Simulation summary

Calculations on an O atom (bonded to 4 Zn at 1.93 to 2.07 Å) in gallium zinc oxide (amorphous, 1 Ga per 5 Zn) (no defects, quench #2) with LAK on r²SCAN geometries (remark: such values missed their lab check; a learned potential made the glass) yield a ¹⁷O QCC (C_Q) of -3.08 MHz. Calculations on an O atom (bonded to 3 Ga; 3.91 Å from the defect) at an O vacancy (charge 0; the missing O was bonded to 3 Ga; nearest metals Ga at 1.6 Å, Ga at 1.6 Å, Ga at 2.3 Å, Ga at 3.3 Å and Ga at 3.7 Å) in gallium zinc oxide (amorphous, 5 Ga per 1 Zn) with LAK on r²SCAN geometries (remark: such values missed their lab check; a learned potential made the glass) yield a ¹⁷O QCC (C_Q) of 5.04 MHz. Calculations on an O atom (bonded to 1 In, 1 Ga and 2 Zn at 1.87 to 2.16 Å) in amorphous indium gallium zinc oxide with an atomic ratio of In:Ga:Zn = 2:1:2 (no defects, quench #2) with LAK on r²SCAN geometries (remark: such values missed their lab check; a learned potential made the glass; the sign means little, as η is near 1) yield a ¹⁷O QCC (C_Q) of 2.42 MHz. Calculations on an O atom (bonded to 1 Ga and 2 Zn; to 1 Ga and 3 Zn without the defect; 2.71 Å from the defect) at an O vacancy (charge +2; the missing O was bonded to 1 Ga and 2 Zn; nearest metals Zn at 1.9 Å, Zn at 2.1 Å, Ga at 2.6 Å, Ga at 3.1 Å and Zn at 3.2 Å) in amorphous indium gallium zinc oxide with an atomic ratio of In:Ga:Zn = 1:1:2 with r²SCAN (remark: such values missed their lab check; a learned potential made the glass) yield a ¹⁷O QCC (C_Q) of -2.97 MHz and a η (EFG) of 0.59. Calculations on an O atom (bonded to 2 In and 1 Ga; 2.47 Å from the defect) at interstitial H (charge -1; as H on metal; nearest metals Ga at 1.8 Å, In at 2.0 Å, In at 2.7 Å, In at 3.1 Å and In at 3.4 Å) in amorphous In-Ga oxide (In:Ga = 1:1) with HSE06 on r²SCAN geometries (remark: such values missed their lab check; a learned potential made the glass; usually not the lowest form at this charge; includes a lasting rearrangement of the glass) yield a ¹⁷O QCC (C_Q) of 4.98 MHz. With LAK on r²SCAN geometries, we obtain for an O atom (bonded to 1 In and 2 Ga; 3.11 Å from the defect) at an O vacancy (charge +2; the missing O was bonded to 3 Ga; nearest metals Ga at 2.0 Å, Ga at 2.1 Å, Ga at 2.2 Å, Ga at 2.9 Å and Ga at 3.5 Å) in amorphous indium gallium zinc oxide with an atomic ratio of In:Ga:Zn = 1:4:1 (remark: such values missed their lab check; a learned potential made the glass; includes a lasting rearrangement of the glass) a ¹⁷O QCC (C_Q) of 4.10 MHz. With LAK on r²SCAN geometries, we obtain for an O atom (bonded to 2 In and 2 Zn at 1.99 to 2.23 Å) (the lower in coupling of 2 such) in amorphous indium gallium zinc oxide with an atomic ratio of In:Ga:Zn = 5:1:3 (no defects, quench #4) (remark: such values missed their lab check; a learned potential made the glass; the sign means little, as η is near 1) a ¹⁷O QCC (C_Q) of -2.49 MHz. With LAK on r²SCAN geometries, we obtain for an O atom (bonded to 4 In; 3.52 Å from the defect) at interstitial H (charge +1; as a hydroxyl; nearest metals In at 2.5 Å, In at 2.6 Å, In at 2.8 Å, In at 2.9 Å and In at 2.9 Å) in amorphous In-Ga-Zn oxide (In:Ga:Zn = 10:1:1) (remark: such values missed their lab check; a learned potential made the glass; the structure isn't a minimum in HSE06; includes a lasting rearrangement of the glass) a ¹⁷O QCC (C_Q) of 2.80 MHz.